compound & symmetry & system & method & remark & calculated gap between the highest occupied and lowest unoccupied levels [eV] & total spin moment per cell [μB] & largest single-site spin moment (m$_{max}$) [μB] \\
\hline
tetragonal RuAl$_{2}$ & I4/mmm & Zr substitutional on Ru (Zr$_{\mathrm{Ru}}$), site fraction 1/9 & r2SCANh & doubtful: the moment doesn't fit the electron count, so bands are partly filled on this k-mesh & 0.000 & 1.249 & 0.488 \\